When Ag2Au (space group I4/mmm) is calculated with DFT (r2SCAN), the min. optical phonon freq. at Γ (imag. as negative) is 77.26 1/cm.